Simulation summary

low-density non-crystalline InGaZnO₄ (mass density 5.24 g/cm³), Ga atom (neighbours O at 1.86, 1.89 and 1.91 Å; H at 1.63 Å; nearest metal Zn at 2.69 Å; 1.63 Å from the defect) at an O vacancy holding one H (charge -1; as H on metal; the missing O was bonded to 1 In, 1 Ga and 1 Zn; nearest metals In at 1.5 Å, Ga at 1.7 Å, Zn at 1.9 Å, Zn at 3.4 Å and Zn at 3.4 Å) by HSE06 ΔSCF on r2SCAN geometries (remark: not checked against measurements; a learned potential made the glass; metals trap two of the electrons, and in HSE06 such forms are almost never as stable as charge +1; without the cell's charged background, about 0.2 eV higher per unit of positive charge) → Ga 2p chemical shift in binding energy, referenced to the average of all Ga sites in the defect-free film -0.03 eV